Calculations on As2 Bi3 Ga2 In3 [No. 160] with r²SCAN (remark: metallic, and in good metals electrons carry most of the heat; the lattice part leaves out scattering by electrons, so may be too high) yield a lowest zone-centre optic mode frequency (negative when imaginary) of 22.31 1/cm, an orientation-averaged phonon thermal conductivity at 300 K of 4.910 W m-1 K-1, an in-plane (⊥ c) lattice thermal conductivity at 300 K of 5.788 W m-1 K-1 and a mean phonon thermal conductivity κ$_{ph}$ at 300 K, excluding phonon-isotope scattering of 4.921 W m-1 K-1. With PET-OMAD-S (machine-learned potential), we obtain for Nb1 Si1 [No. 62] a lowest zone-centre optic mode frequency (negative when imaginary) of 160.0 1/cm. With HSE, we obtain for Au1 Ir3 [No. 166] a lowest zone-centre optic mode frequency (negative when imaginary) of 59.44 1/cm. With MACE-MPA-0 (machine-learned potential), we obtain for ilmenite-type MgSiO$_3$ (shear strain of +2.25% between the [11-20] and [0001] directions) a lowest zone-centre optic mode frequency (negative when imaginary) of 263.2 1/cm. Calculations on Mg2 Te5 Zn3 [No. 119] with r²SCAN yield a lowest zone-centre optic mode frequency (negative when imaginary) of 35.03 1/cm, a ⟨ε$_∞$⟩ of 6.545, a polarization-averaged long-wavelength refractive index of 2.558 and a birefringence (n$_e$ − n$_o$) of -0.037. With r2SCAN+D3(BJ), we obtain for Ag1 F2 Na1 [No. 11] (+2% strain along [100], no Poisson relaxation) a lowest zone-centre optic mode frequency (negative when imaginary) of 67.58 1/cm, a ⟨ε$_∞$⟩ of 2.855 and a polarization-averaged long-wavelength refractive index of 1.690. With HSE06+D3, we obtain for Ag1 B1 S2 [No. 15] ((001) plane strained biaxially by -3%, remaining dimensions unchanged) a lowest zone-centre optic mode frequency (negative when imaginary) of 33.68 1/cm. Calculations on Bi2 Ga7 P3 Sb2 [No. 160] with PET-OMat-S (machine-learned potential) yield a lowest zone-centre optic mode frequency (negative when imaginary) of 22.97 1/cm. With GGA-PBEsol, we obtain for BaLa2O2 [I4/mmm] a lowest zone-centre optic mode frequency (negative when imaginary) of 20.16 1/cm. With GGA-PBEsol, we obtain for Co1 Ir1 Mg1 Zr1 [No. 216] a lowest zone-centre optic mode frequency (negative when imaginary) of 168.9 1/cm. Calculations on ZnP2 [P63/mmc] with r²SCAN yield a lowest zone-centre optic mode frequency (negative when imaginary) of 58.93 1/cm. Calculations on In1 S1 Sb1 Se2 [No. 156] (shear strain of +3% between the [11-20] and [1-100] directions) with DFT-LDA yield a lowest zone-centre optic mode frequency (negative when imaginary) of 39.99 1/cm.